Computed values

Task: estimate the rVV10 result for Sn2MgO2Cl2 (space group C2/m, No. 12) (remark: without LO-TO splitting).
Answer: highest Γ-point phonon frequency 479 cm⁻¹

Q: What does vdW-DF3-opt1 give for Kr (space group P63/mmc) (remark: without LO-TO splitting)?
A: The highest Γ-point phonon frequency is 59 cm⁻¹.

Q: What does HISS give for MgScIrNi (space group F-43m, No. 216) (remark: without LO-TO splitting)?
A: The highest Γ-point phonon frequency is 321 cm⁻¹.

Task: estimate the DFT-HSE06 result for Ti6GaSi (space group Pm-3, No. 200) (remark: without LO-TO splitting).
Answer: highest Γ-point phonon frequency 378 cm⁻¹

Task: estimate the DFT (LDA) result for fluorite-type FeSi2 (-1% biaxial strain in the (111) plane) (remark: without LO-TO splitting).
Answer: highest Γ-point phonon frequency 337 cm⁻¹

Task: estimate the PET-MAD-S 1.6 (machine-learned potential) result for MgHg2Zn2Te5 (space group I-4m2, No. 119) (remark: without LO-TO splitting).
Answer: highest Γ-point phonon frequency 283 cm⁻¹

Q: What does DFT-PBEsol give for MoAs2 (space group C2/m, No. 12) (+1.6% biaxial strain in the (001) plane) (remark: without LO-TO splitting)?
A: The highest Γ-point phonon frequency is 293 cm⁻¹.

Task: estimate the DFT-r2SCAN result for InGa3P2Sb2 (space group Pm, No. 6) (remark: without LO-TO splitting).
Answer: highest Γ-point phonon frequency 333 cm⁻¹